DFT results

Al3In3P2As3Sb [Pmm2]; DFT-r2SCAN; formation energy: -0.45 eV/atom